{"formula": "rhombohedral Al2 Ga1 In1 O6", "sg": "#146", "case": "under uniaxial strain of -1.6% in the [112̄0] direction", "xc": "GGA-PBEsol", "ΔE vs. the undeformed cell [meV per atom]": 2.502, "uniaxial stress σ (positive in tension) [GPa]": -4.909}
{"formula": "hexagonal Ag4 In1", "sg": "#187", "case": "+3.6% biaxial strain parallel to (0001), zero out-of-plane strain", "xc": "SevenNet-l3i5 (machine-learned potential)", "ΔE vs. the undeformed cell [meV per atom]": 20.59, "mean in-plane stress σ∥ (positive = tensile) [GPa]": 4.146}
{"formula": "orthorhombic Ir1 O4 Rh1", "sg": "#31", "case": "under uniaxial strain of +2.25% in the [100] direction, other dimensions fixed", "xc": "MACE-MPA-0 (machine-learned potential)", "ΔE vs. the undeformed cell [meV per atom]": 7.758, "uniaxial stress σ (positive in tension) [GPa]": 9.801}
{"formula": "Si2As3PO14", "sg": "P1", "case": "+2% biaxial strain in the (001) plane, other dimensions held", "xc": "PET-OMAD-S (machine-learned potential)", "ΔE vs. the undeformed cell [meV per atom]": 8.614, "mean in-plane stress σ∥ (positive = tensile) [GPa]": 6.326}
{"formula": "α-Si3N4", "sg": "P31c", "case": "-3% uniaxial strain along [1-100]", "xc": "GGA-PBEsol", "ΔE vs. the undeformed cell [meV per atom]": 9.750, "uniaxial stress σ (positive in tension) [GPa]": -9.700}
{"formula": "trigonal C1 In2 S1", "sg": "#156", "case": "+2% (0001) biaxial strain", "xc": "PBE+D3(BJ)", "ΔE vs. the undeformed cell [meV per atom]": 8.601, "mean in-plane stress σ∥ (positive = tensile) [GPa]": 3.149}
{"formula": "tetragonal Ag1 Al9 Cu1 Ir1", "sg": "#99", "case": "+2.25% (001) biaxial strain", "xc": "MACE-MPA-0 (machine-learned potential)", "ΔE vs. the undeformed cell [meV per atom]": 6.341, "mean in-plane stress σ∥ (positive = tensile) [GPa]": 2.829}
{"formula": "orthorhombic Ge1 O6 Si2", "sg": "#21", "case": "under uniaxial strain of -2% in the [001] direction", "xc": "GGA-PBE", "ΔE vs. the undeformed cell [meV per atom]": 1.417, "uniaxial stress σ (positive in tension) [GPa]": -1.430}